Formula	Space group	System	Functional	Result	experiment
TaNbO₅	Pm, No. 6	neutral vacant Nb site (VNb), 28-atom supercell, referenced to the pure elements	DFT (LDA)	formation energy 16.2 eV	-
ordered Mg₀.₈Zn₀.₂O	C2/m, No. 12	(100) surface, thickness t = 17.2 Å	rigid-ion Morse (force field)	surface energy 2.9 J/m2	-
ordered W₀.₅Mo₀.₅GeSi	Cmmm, No. 65	-	BLYP	density of states within about 0.2 eV of the Fermi level 0.165 states/eV per atom	-
BaTl2	P63/mmc	(10-11) surface, 8.0 Å film	vdW-DF-C09	work function 2.8 eV	-
ZnGeN₂	R3m, No. 160	(11-20) surface, thickness t = 9.7 Å	DFT-HSE06	calculated smallest direct gap 1.219 eV	bulk ZnGeN2 (Pna21): band gap = 3.2 eV
AlInP2	P-4m2	-	DFT (LDA)	calculated band gap 1.5 eV	Al0.5In0.5P (alloy, F-43m): smallest direct gap = 2.61 eV (film, 6e+17 carriers per cm³, p-type cladding layer in laser structure, photoreflectance)
In₂GaAl₃N₆	P3m1, No. 156	Se substituting for N (SeN) (site 6 of 6), x_Se = 16.7%	DFT (LDA)	mean distance from the doped site to its 6 nearest neighbours 2.778 Å; change in volume per atom 22.24 %	-
TaWTe₄	Cm, No. 8	sheet, 1 ML	PBE+D3(BJ)	cleavage energy 0.7 J/m2	-